| Crystal | Symmetry | Case | Theory | Remark | Result | expt. |
|---|---|---|---|---|---|---|
| Tm$_{3}$Cu$_{3}$Sb$_{4}$ | I$\bar{4}$3d, No. 220 | - | DFT (r2SCAN) | 4f levels left out | calculated band-gap energy 0.5 eV | - |
| NaSnN | P6$_{3}$mc, No. 186 | (10$\bar{1}$0)-oriented surface | r2SCAN+rVV10 | - | E$_{surf}$ 1.0 J/m² | - |
| marcasite-type ruthenium diarsenide | Pnnm, No. 58 | - | r2SCAN+rVV10 | - | enthalpy of formation -0.5 eV/atom | - |
| Hf$_{5}$ZrN$_{6}$ | P6$_{3}$/mcm, No. 193 | - | DFT (r2SCAN) | - | V/N 12 Å³ per atom | - |
| ZnPtF$_{6}$ | R$\bar{3}$, No. 148 | - | r2SCAN+rVV10 | - | calculated band-gap energy 2.8 eV | - |
| Ba$_{4}$Cu$_{2}$Si$_{21}$ | Ama2, No. 40 | face: (1 0 0) | DFT (r2SCAN) | - | minimum surface energy among terminations of the (100) plane 0.63 J/m² | - |
| kesterite Na$_{2}$ZnSnS$_{4}$ | - | (1 0 0)-oriented surface | DFT (r2SCAN) | - | non-dissociative H$_{2}$ adsorption energy with the r2SCAN functional -0.09 eV | - |
| Ti8C2N | C2/m | dilute Cu solute | DFT (r2SCAN) | - | Cu solution enthalpy 1.42 eV; solution energy of Cu referenced to its chemical potential at saturation 1.77 eV; Cu impurity relaxation volume Ω$_{rel}$ 10.4 Å^3; heat of solution at saturation minus that from the element 0.35 eV | - |
| K2NiF4-type barium orthostannate | - | - | DFT (r2SCAN) | - | shear modulus 56 GPa; Young's modulus E 144 GPa | - |
| LaPd$_{5}$Si$_{3}$ | Cmcm, No. 63 | $\mathrm{H_{i}}$ center | DFT (r2SCAN) | - | interstitial hydrogen binding energy -0.28 eV; relaxation volume of one H interstitial 3.1 Å^3; Δμ$_{tot}$ of the cell upon incorporation of a single H atom 0.00 μ_B | - |
| La(CN2)F | Cmcm | - | hybrid DFT (HSE06) | - | calculated band-gap energy 3.9 eV | - |
| GaOF | Pmn21 | - | hybrid DFT (HSE06) | - | calculated band-gap energy 4.2 eV | - |
| bcc lanthanum | - | (1 0 0)-oriented surface | DFT (r2SCAN) | - | vacuum work function 2.6 eV | La (α, hexagonal, P63/mmc): work function 3.5 eV |
| AcMg3Zn2 | P6/mmm | - | RPBE | - | ΔE_C (RPBE) 2.14 eV | - |
| Hf$_{2}$ReGa | P4/mmm, No. 123 | - | DFT (r2SCAN) | - | enthalpy of formation -0.5 eV/atom | - |
| CoIn$_{8}$Ga$_{7}$Sb$_{16}$ | I$\bar{4}$2m, No. 121 | - | r2SCANh | - | theoretical density 5.64 g/cm³; energy above the lowest-energy combination of other phases 49 meV per atom | - |
| Mg$_{2}$PtGa | P6$_{3}$/mmc, No. 194 | - | r2SCAN+rVV10 | - | V/N 18 Å³ per atom | - |
| ScNi$_{4}$Ge$_{2}$ | P4$_{2}$/mnm, No. 136 | - | DFT (r2SCAN) | - | K$_{0}$ 166 GPa | - |
| Ca$_{6}$Ga$_{7}$O$_{16}$ | I$\bar{4}$3d, No. 220 | - | DFT (r2SCAN) | - | magnetic moment 0.0 μB/atom | - |
| Ag2MgTe2 | P-3m1 | - | r2SCAN+rVV10 | - | V/N 25 Å³ per atom | - |
| ordered Ge$_{0.75}$Si$_{0.25}$ | P$\bar{4}$m2, No. 115 | $\mathrm{Zn_{i}}$ center | r2SCAN, against HSE06's band edges | - | position of the defect's donor level below E$_{CBM}$ 0.72 eV; deepest defect level measured from the nearest band edge 0.19 eV | - |
| Sb$_{17}$S$_{27}$ | P1, No. 1 | - | DFT (r2SCAN) | - | shear modulus 10 GPa; Young's modulus E 24 GPa | - |
| InAlTe3 | Cc | - | DFT (r2SCAN) | - | theoretical density 4.99 g/cm³; energy above the lowest-energy combination of other phases 6 meV per atom; atomization energy per atom 3.06 eV/atom | - |
| ordered Hf$_{0.8}$Ti$_{0.2}$N | R$\bar{3}$m, No. 166 | $\mathrm{As_{i}}$ center | DFT (r2SCAN) | with the framework broken | interstitial arsenic binding energy -6.78 eV | - |